Calculated properties

monoclinic CdPbSn2Te4 in P2/m was studied in r2SCAN, where its ⟨dNN⟩ (Cd site, 6-fold coordination) equals 3.116 Å.

monoclinic Pb4Cd2S3Se3 in C2/m was studied in HSE06, where its ⟨dNN⟩ (Cd site, 6-fold coordination) equals 2.860 Å.

Within HSE06, CdBiS2I in C2/m is found to have a ⟨dNN⟩ (Cd site, 6-fold coordination) of 2.830 Å.

monoclinic Ba2MgCdZn2Se6 in C2/m was studied in r2SCAN, where its ⟨dNN⟩ (Cd site, 6-fold coordination) equals 2.874 Å.

monoclinic Li2CdI4 in C2/m was studied in HSE06, where its ⟨dNN⟩ (Cd site, 6-fold coordination) equals 3.026 Å.

Within PBEsol, monoclinic Cd6SSe5 in C2/m is found to have a ⟨dNN⟩ (Cd site, 6-fold coordination) of 2.796 Å.

Within PBEsol, monoclinic Cd2Sn2S3Se in Cm is found to have a ⟨dNN⟩ (Cd site, 6-fold coordination) of 2.922 Å.

CdTa2O6 in C2/m was studied in r2SCAN, where its ⟨dNN⟩ (Cd site, 6-fold coordination) equals 2.341 Å.